Simulation summary

- MgZn3Pt6Si2 [R3m]: GGA-PBEsol theoretical density 13.03 g/cc, ⟨d_NN⟩ 2.500 Å, length of lattice vector a 5.390 Å, unit-cell edge length c 22.00 Å, average distance from Mg to its 16 nearest neighbors 3.033 Å, average distance from Zn to its 16 nearest neighbors 3.021 Å
- AgBa4Hf2Li3S10 [P1, #1]: GGA-PBEsol theoretical density 4.947 g/cc, ⟨d_NN⟩ 2.540 Å, length of lattice vector a 7.041 Å, unit cell dimension b 7.919 Å, unit-cell edge length c 8.978 Å, average distance from Li to its 4 nearest neighbors 2.391 Å
- Cd2Cu4Se7Si2Te [Cm, #8]: r²SCAN theoretical density 5.372 g/cc, ⟨d_NN⟩ 2.385 Å, length of lattice vector a 11.46 Å, unit cell dimension b 8.148 Å, unit-cell edge length c 8.049 Å, angle between the a and c axes of the conventional cell 90.04 °
- Al2Cu3InY3 [Amm2, #38]: r²SCAN theoretical density 5.879 g/cc, ⟨d_NN⟩ 2.728 Å, length of lattice vector a 3.891 Å, unit cell dimension b 12.44 Å, unit-cell edge length c 7.305 Å, average distance from In to its 12 nearest neighbors 3.058 Å
- Ag2CaGeSn [Cmcm, #63]: r²SCAN theoretical density 6.596 g/cc, ⟨d_NN⟩ 2.770 Å, length of lattice vector a 6.385 Å, unit cell dimension b 11.28 Å, unit-cell edge length c 6.250 Å, average distance from Ge to its 5 nearest neighbors 2.629 Å
- AlSbO4 (aluminum antimonate) [C2/m, #12]: HSE theoretical density 5.021 g/cc, ⟨d_NN⟩ 1.854 Å, length of lattice vector a 12.16 Å, unit cell dimension b 3.825 Å, unit-cell edge length c 6.342 Å, angle between the a and c axes of the conventional cell 107.4 °
- PdPt3Te8 [R-3]: r²SCAN theoretical density 9.654 g/cc, ⟨d_NN⟩ 2.734 Å, length of lattice vector a 9.444 Å, unit-cell edge length c 11.44 Å, average distance from Te to its 4 nearest neighbors 2.826 Å
- GaInS2 [C2/c, #15]: GGA-PBEsol theoretical density 4.459 g/cc, length of lattice vector a 9.808 Å, unit cell dimension b 7.909 Å, unit-cell edge length c 6.013 Å, angle between the a and c axes of the conventional cell 127.4 °
- Hg2Al5In3Sb8Te2 [Pm]: r²SCAN theoretical density 5.436 g/cc, ⟨d_NN⟩ 2.712 Å, length of lattice vector a 7.774 Å, unit cell dimension b 4.502 Å, unit-cell edge length c 18.59 Å, angle between the a and c axes of the conventional cell 97.96 °
- Ag4BiLi2Rb6Sb3 [Cm, #8]: HSE theoretical density 4.389 g/cc, ⟨d_NN⟩ 3.092 Å, length of lattice vector a 14.03 Å, unit cell dimension b 12.19 Å, unit-cell edge length c 9.079 Å, angle between the a and c axes of the conventional cell 131.7 °
- LiNaO4PdZn [P2/m, #10]: GGA-PBEsol theoretical density 5.352 g/cc, ⟨d_NN⟩ 2.097 Å, length of lattice vector a 5.366 Å, unit cell dimension b 3.025 Å, unit-cell edge length c 5.444 Å, angle between the a and c axes of the conventional cell 111.1 °
- BiBrI2 [P1, #1]: r²SCAN+D3(BJ) theoretical density 5.462 g/cc, ⟨d_NN⟩ 2.976 Å, length of lattice vector a 7.415 Å, unit cell dimension b 7.452 Å, unit-cell edge length c 8.061 Å, average distance from Br to its 2 nearest neighbors 2.905 Å